Simulation summary

At the r²SCAN+rVV10 level, an isolated slab with 8 metal-atom layers built from bulk P42/nmc ZrO2 in the (100) orientation (indexed on a 3.6 × 3.6 × 5.2 Å cell, in-plane lattice relaxed, with areas as cut, bare) (remark: this method missed its lab check; the film left that phase as it relaxed, and what it became depends on the search) shows a change from the bulk in the spacing between cation layers 1 and 2 (counted from the surface, mean of both faces) of -39.1 %, a change from the bulk in the spacing between cation layers 2 and 3 (counted from the surface, mean of both faces) of 45.2 %, a change from the bulk in the spacing between cation layers 3 and 4 (counted from the surface, mean of both faces) of -31.8 % and a change from the bulk in the spacing between cation layers 4 and 5 (counted from the surface, mean of both faces) of 41.1 %. According to r²SCAN+rVV10, the reaction O-H* + GaMe3 → O-GaMe2* + CH4 (first ligand exchange) on Si(100)-(2×1) with OH-Si-Si-H dimers, all oriented the same way along the row (1.18 nm² cell) has a H-C distance at the transition state (a bond that the reaction forms) of 1.46 Å, a Ga-O distance at the transition state (a bond that the reaction forms) of 2.07 Å, a O-H distance at the transition state (a bond that the reaction breaks) of 1.19 Å, a Ga-C distance at the transition state (a bond that the reaction breaks) of 2.16 Å and a lower bound on the transition state's imaginary frequency of 1158 cm-1. According to r2SCAN meta-GGA, monoclinic (P21/c) HfO2 with Si on 6.25% of the cation sites (stress-free, one quasi-random Hf30Si2O64 cell) (remark: not checked against measurements) has an energy relative to the polar Pca21 phase of -57.9 meV per formula unit. At the HSE06-D3(BJ) on r²SCAN+rVV10 geometries level, one He atom on free-standing graphene with a six-atom hole (one ring) (remark: r2SCAN+rVV10 missed its lab check on the few such cases measured; partly strain, at r2SCAN+rVV10's lattice constant) shows an energy relative to the free gas (at the transition state for passing through) of 0.070 eV and a barrier to pass through the sheet from its physisorption well of 0.090 eV. According to ωB97M-V//ωB97X-D3(BJ), the reactant complex of the gas-phase protolysis Al(N(CH3)2)3 + HCOOH → Al(N(CH3)2)2(HCOO) + HN(CH3)2 (singlet) (remark: not checked against measurements) has an enthalpy at 298 K relative to the separated reactants of -32.5 kJ/mol. At the CCSD(T)//ωB97X-D3(BJ) level, the gas-phase ion-pair formation e⁻ + AsH2(NMe2) → AsH2⁻ + NMe2⁺ + e⁻ (remark: not checked against measurements; a ground state's spin is unsure; the ion is taken intact, though it has a lower isomer) shows a thermochemical threshold energy at 0 K of 10.02 eV. According to transition-state theory on rev-vdW-DF2//r²SCAN+rVV10, the reaction O-H* + Ru(chd)(CO)3 → O-Ru(CO)3(chd·H)* (Ru(chd)(CO)3 = tricarbonyl(1,3-cyclohexadiene)ruthenium) on amorphous HfO2 with 6.7 OH per nm² (1.19 nm² cell, gas at 10 Pa) (remark: this method missed its lab check on sticking probabilities; a lower path may exist; includes a surface proton's move; one patch of a glass that a learned potential made; the product can fall back, so it assumes a further step that takes 1 s; with estimated vibrations) has a log10 of the net rate per site in s⁻¹, ignoring competing reactions (150 °C) of -24.1, a log10 of the net rate per site in s⁻¹, ignoring competing reactions (250 °C) of -22.2, a log10 of the net rate per site in s⁻¹, ignoring competing reactions (350 °C) of -20.9 and a log10 of the net rate per site in s⁻¹, ignoring competing reactions (450 °C) of -20.0. At the r²SCAN+rVV10 level, the reaction CH3* + H* → CH4(g) (recombinative desorption) at the two atoms of one dimer (Si-CH3 and Ge-H) on otherwise Cl-covered Si(001)-2×1 (2.36 nm² cell) (remark: other bonds change too; the surface rearranged as it relaxed) shows a zero-point correction to the activation barrier of -0.08 eV and a zero-point correction to the reaction energy (to the separated products) of 0.01 eV. At the scalar-relativistic r²SCAN level, a pair of neutral O and Pt atoms in vacuum (lowest electronic state found, head-on collision, by centre-of-mass energy) (remark: not checked against measurements; lacks spin-orbit coupling, which matters here) shows a distance of closest approach (at 1 eV) of 1.362 Å, a distance of closest approach (at 3 eV) of 1.324 Å, a distance of closest approach (at 10 eV) of 1.231 Å, a distance of closest approach (at 30 eV) of 1.089 Å and a distance of closest approach (at 100 eV) of 0.884 Å. At the RPBE ΔSCF on r²SCAN+rVV10 geometries level, a C atom (bonded to H, O and 2 C) of intact adsorbed AlMe2(OiPr) on adsorbate-free Mo(110) (coverage 0.89 per nm²) (remark: not checked against measurements; at best metastable, as a reacted form is lower) shows a core-level C 1s binding-energy shift (relative to C bonded to H, O and 2 C in gaseous AlMe2(OiPr), after adding the adsorbate-free surface's work function) of -1.08 eV. At the transition-state theory on optB88-vdW//r²SCAN+rVV10 (no better than guessing on published processes) level, the initial uptake of (cyclopentadienyl)tris(dimethylamido)hafnium after the inhibitor 1,3-dimethylimidazol-2-ylidene (100 Pa; a full layer wherever it stays) on pristine Cu(111) compared to a-HfO2 with a surface OH density of 6.7 per nm² (precursor at 10 Pa) (remark: r2SCAN+rVV10 missed its lab check on sticking probabilities; first steps on ideal surfaces, not a film's selectivity; one patch of a glass that a learned potential made; this approach missed its lab check on selectivity; uptake on Cu(111) is rough) shows a log10 of the uptake rate on Cu(111) over that on HfO2 (350 °C) of -13.9. According to HSE06 ΔSCF on r²SCAN+rVV10 geometries, a C atom (in a molecule with no bond to the surface; bonded to 3 H and C; one of 6 alike) of intact adsorbed SiH2(NHtBu)2 on amorphous SiO2 surface at a coverage of 4.1 OH per nm² (coverage 0.69 per nm²) (remark: not checked against measurements; one small patch, and a learned potential made the glass; the surface is metastable, as it has a lower form) has a core-level C 1s binding-energy shift (relative to C bonded to 3 H and C in gaseous SiH2(NHtBu)2) of -0.34 eV. According to r²SCAN+rVV10, a stack of MoS2, MoS2 and WS2 (bottom to top) in AbA CaC AbA stacking (sites lettered from the bottom, anions in capitals, strained to a common lattice) (remark: not checked against measurements) has a lattice constant of 3.172 Å, a biaxial strain of the MoS2 layer of 0.02 %, a biaxial strain of the WS2 layer of -0.04 %, an interlayer binding energy (per interface) of 21.93 meV/Å², an electrostatic potential step (vacuum above minus below) of 33.0 mV and an out-of-plane 2D polarization (positive upward) of 0.292 pC/m. At the r²SCAN+rVV10 level, Al at the coincidence interface of Cu(111) with two sheets of graphene (one solute atom per 0.66 nm², matched at 12:13 surface cells, rotated by 16.1°, graphene strained by -1.5% and -1.5%) (remark: not checked against measurements; an idealized interface, with no sites tried inside the graphene) shows a free-surface segregation energy from a substitutional site in bulk Cu (negative if bound) (solute on the graphene fracture surface) of 3.58 eV. According to transition-state theory on r²SCAN+rVV10, the reaction Si-H + HBr → Si-Br + H2 of one molecule with one Si-H bond in amorphous SiN:H network in which H makes up 20% of the atoms (Si44N62H26 cell) (at one 1.48 Å bond picked for a low transition state, with the attacked Si bonded to H at 1.48, N at 1.74, N at 1.75 and N at 1.78 Å, and the leaving H to 1 Si) (remark: not checked against measurements; the glass is a bond-switching model; no tunnelling or back reaction) has a log10 of the prefactor in s⁻¹ (including the zero-point term, 900 °C) of 12.6. According to PBE0-D3(BJ), the gas-phase reaction SiH3(tBu) → SiH3 + tBu has a Si-C distance to the leaving ligand in the reactant of 1.891 Å, a total Wiberg-Mayer bond order to the leaving ligand of 0.88, a relaxed force constant of the bond that breaks of 261 N/m, a Bader charge on the leaving ligand in the reactant of -0.66 e and an electronic dissociation energy to unrelaxed fragments of 361 kJ/mol.